DFT results

DFT-r2SCAN gives wurtzite GaN with Ca on 8.33% of the cation sites and Hf on 8.33% of the cation sites ((0001) film at +2% biaxial strain, one quasi-random Ga40Ca4Hf4N48 cell, lowest unconstrained path found for polarization reversal in 48 formula units) (remark: not checked against measurements) a polarization switching barrier of 79.2 meV per formula unit.